DFT results

PBE+D3 predicts that rhombohedral KNaLi2Cl2I2 (R3m) (2:2 superlattice) has a volume of 27.1 Å³/atom.
SevenNet-l3i5 (machine-learned potential) gives monoclinic GaInO3 (Cm) an energy of formation of -1.62 eV/atom.
r²SCAN predicts that LaScAg2O4 (P2/c) (2 + 2 superlattice) has a volume of 16.5 Å³/atom.
GGA-PBEsol predicts that tetragonal Ba2TeSe (P4/nmm) (2:2 superlattice) has a hole mass (harmonic mean over directions) of 0.362 m_e.
GGA-PBE gives body-centered tetragonal indium a density of 6.929 g/cm³ and a mean distance from In to its 12 nearest neighbours of 3.392 Å. When it is measured, the density is 7.279 g/cm³ (initial density of shock samples).
GGA-PBEsol predicts that rutile HfO2 (P42/mnm) has a density of 9.286 g/cm³, a mean distance to the nearest neighbour of 2.087 Å, a lattice constant a of 4.839 Å, a lattice constant c of 3.215 Å and a mean distance from Hf to its 6 nearest neighbours of 2.089 Å. Experiment gives HfO2 (tetragonal, P42/nmc) a density of 10 g/cm³ (high-temperature form).
GGA-PBEsol predicts that hexagonal RuOs (P-6m2) (3:3 superlattice) has a density of 17.75 g/cm³, a mean distance to the nearest neighbour of 2.645 Å, a lattice constant a of 2.713 Å, a lattice constant c of 12.83 Å, a mean distance from Os to its 12 nearest neighbours of 2.687 Å and a mean distance from Ru to its 12 nearest neighbours of 2.676 Å.
PBE+D4 predicts that a freestanding sheet of Bi2Se3 (bismuth(III) selenide) (2L, θ = 0°, Se aligned over a deeper Se atom) has a computed band gap of 0.50 eV.
DFT-LDA gives trigonal TaWCN (P3m1) (1:1 superlattice) an energy of formation of -0.20 eV/atom.
GGA-PBE gives hexagonal HfZrN2 (P-6m2) a density of states within about 0.4 eV of the Fermi level of 0.253 states/eV per atom.
r²SCAN+rVV10 gives Ge2NbSiC2Sn2 (P3m1) (1 + 1 superlattice) (remark: doubtful: it includes the strain energy of another functional's geometry) an energy of formation of 0.53 eV/atom.
DFT-LDA predicts that a freestanding sheet of ZnAl2S4 (zinc thioaluminate) (2L, θ = 0°, S aligned over a deeper S atom) has a density of states within about 0.2 eV of the Fermi level of 0.115 states/eV per atom.